compound, space group, method, wavenumber of the lowest-lying optical phonon at the Brillouin zone centre (negative if imaginary) [1/cm]
Ti₂N₂BrI, No. 25, r2SCAN+D3(BJ), 59.78